Task: estimate the HSE06 result for the Co-Ga-Al compound CoGa2Al6 (P-62m) (remark: without LO-TO splitting).
Answer: highest zone-center phonon 330 cm⁻¹